DFT results

MoPt2Si3 on an InP(110) substrate was studied in DFT-r2SCAN, where its interfacial energy per unit area (γ_int) equals 1.01 J m-2.